Computed values

Within PET-MAD-S 1.6 (machine-learned potential), Ti3AlN4 [#215] is found to have an E_form of -1.53 eV/atom.
Within PBE, GeSi3 [R3m] is found to have an E_form of 0.02 eV/atom.
Within PBE, Mg2HfTiO6 [#160] is found to have an E_form of -2.77 eV/atom.
CdHgZn2S4 [#156] was studied in PET-OMat-S (machine-learned potential), where its E_form equals -0.57 eV/atom.
Within LDA, a sheet of TaSnSe4 [P2/m] (1 layer) (remark: doubtful: it includes the strain energy of another functional's geometry) is found to have an E_form of -0.46 eV/atom.
ScAl5N6 [#12] was studied in PBEsol, where its E_form equals -1.45 eV/atom.
An atomically thin sheet of AlB2N3 was studied in PBEsol, where its E_form equals -1.04 eV/atom.
HfNbAlC [#164] was studied in r2SCAN, where its E_form equals -0.72 eV/atom.